Calculated properties

Ge4SSe2Te (Pm) was studied in HSE06, where its calculated min. direct gap equals 1.317 eV.

A thin film exposing the (11-20) face of Pt2ZnGe2 (approximately 9 Å thick, indexed in the ordered unit cell, with Ag on the outermost Pt sites) was studied in HSE06, where its mean density of states in a window of roughly ±0.2 eV centred on E_F equals 0.330 states/eV per atom.

Within PBEsol, a neutral Pt vacancy (next to 5 Ni and 7 Pt) in Pt7Ni5 (P2/m) (24-atom cell) (remark: doubtful: it relaxed to a cell whose proportions differ from the given one's by over 8%) is found to have a mean density of states in a window of roughly ±0.4 eV centred on E_F of 1.508 states/eV per atom, a spin polarization around the Fermi energy of -34.55 %, a net μ_spin per cell of 10.57 Bohr magnetons and a largest local magnetic moment (spin contribution) of 0.777 Bohr magnetons.

Ir substituting for Sn (IrSn) in yuanjiangite (AuSn) (1 out of 16) was studied in v2-sregTM, where its mean density of states in a window of roughly ±0.4 eV centred on E_F equals 0.411 states/eV per atom.

The neutral F interstitial (F_i) in ordered Cd0.5Zn0.5O (Cmmm) (32-atom supercell, elemental reference states) was studied in r2SCAN, where its formation energy equals -1.49 eV.

A neutral Se vacancy (VSe) (site 3 of 6) in In7GaTe2Se6 (Pm) (32-atom supercell, elemental reference states) was studied in BEEF-vdW (remark: doubtful: it includes the strain energy of another functional's geometry), where its formation energy equals 2.12 eV.

Within BEEF-vdW, SrCuIn3 (I4mm) is found to have a mean density of states in a window of roughly ±0.4 eV centred on E_F of 0.433 states/eV per atom.

Within r2SCAN, Au3Sb2(0 1 0) surface (Ibam) (17.0 Å thick) is found to have a surface energy σ of 0.44 J m-2.

Within PET-OMAD-S (machine-learned potential), BaCa4Te2Se3 (Cm) is found to have a polycrystalline shear wave velocity of 2.404 km s⁻¹ and a θ_D from elastic constants of 256.6 K.

A neutral As-on-Pd antisite (AsPd) in La2PdAs2 (P63/mmc) (30-atom supercell, elemental reference states) was studied in MACE-MPA-0 (machine-learned potential), where its formation energy equals 1.13 eV.

Within r2SCAN+D3(BJ)-ATM, YCuOSe(1 0 0) surface (P4/nmm) (9.6 Å thick) is found to have a CBM depth below vacuum of 2.50 eV.

Within LDA, Mg4YCu2(10-11) surface (R-3m) (4.1 Å thick) is found to have a work function of 3.58 eV.

Within PBEsol, a thin film exposing the (110) face of Pb3S2I2 (approximately 12 Å thick, indexed in the ordered unit cell, with Sr on the outermost Pb sites) is found to have an IP of 5.66 eV.

TiCuB (Cmcm) was studied in HSE06 (remark: doubtful: it includes the strain energy of another functional's geometry), where its ΔH_f equals -0.64 eV atom⁻¹.

CaZnCl4 (I41/a) was studied in PBEsol, where its mean electronic dielectric constant ε_∞ equals 3.473, its n_avg (long-wavelength limit, mean over directions) equals 1.864 and its n_e − n_o equals -0.036.

Within PET-MAD-S 1.6+D3(BJ) (machine-learned potential), Fr2PdBr6(1 1 1) surface (Fm-3m) (18.6 Å thick) is found to have a surface energy σ of 0.21 J m-2.